Computed values

## NbSi2 on Ge(111)
r²SCAN with HSE06 band edges results
n-type SBH: 0.579 eV
p-type SBH: 0.0737 eV